Calculated properties

Boltzmann equation in r2SCAN+U gives NiSnF4 in P-1 (temperature: 60) (remark: without scattering by spins) a mean lattice thermal conductivity at 60 K by the Boltzmann equation in r2SCAN+U of 6.45 W/(m K), a lattice thermal conductivity in its worst direction at 60 K by the Boltzmann equation in r2SCAN+U of 4.63 W/(m K) and a ratio of the best direction's lattice thermal conductivity to the worst's at 60 K by the Boltzmann equation in r2SCAN+U of 1.76.
r2SCAN+rVV10 predicts that La3ZnO in Pm-3m has a calculated band gap of 0.00 eV.
r²SCAN gives Ti2S in Pnnm a redness a* less yellowness b* of -1.1.
r²SCAN predicts that indium monosulfide in Pnnm has a bulk modulus of 27 GPa.
r²SCAN predicts that La3Sn7 in Cmmm has a bulk modulus of 55 GPa.
r2SCAN+D4 gives TiTeS in P3m1 a depth of a free layer's highest filled level below the vacuum's of 4.92 eV, a step in the vacuum level across a free layer of 0.33 eV, a calculated excess of a free layer's band gap over the crystal's of 0.00 eV, a net moment of a free layer of 0 μB per nm² and an exfoliation energy of 16.8 meV/Å².
r²SCAN predicts that CaLa2Co in R3m has an energy of formation of 0.04 eV per atom.
Boltzmann equation in r2SCAN predicts that MgB4 in Pnma has a share of the lattice thermal conductivity that is tunnelling between modes at 300 K by the Boltzmann equation in r2SCAN of 4.00 %, a ratio of the best direction's lattice thermal conductivity to the worst's at 300 K by the Boltzmann equation in r2SCAN of 1.68, a lattice thermal conductivity in its worst direction at 300 K by the Boltzmann equation in r2SCAN of 10.03 W/(m K), a mean width of the phonons, as a share of their frequency, in r2SCAN at 300 K of 1.1 % and a mean lattice thermal conductivity at 300 K by the Boltzmann equation in r2SCAN of 12.98 W/(m K).